Calculated properties

Formula, Space group, Case, Theory, Remark, Result
W, Im-3m, Si replacing W at the peak of the γ-surface path for a 1/2[1-11] displacement on (110), r²SCAN, -, "QTAIM charge of Si in the site adjacent to the fault plane -0.44 e; d_NN(Si), site closest to fault plane 2.673 Å; Bader charge of Si far from the fault -0.40 e; nearest-neighbor distance of Si far from the fault 2.743 Å; defect relaxation volume away from the fault, in the bulk-like region -3.3 Å³"
AlI2 adsorbed on Al-terminated RuAl(100), -, -, optB88-vdW//rev-vdW-DF2, the same calculation in rev-vdW-DF2 missed its lab check, "formation energy relative to Al(s), HI(g) and H2(g) -3.55 eV"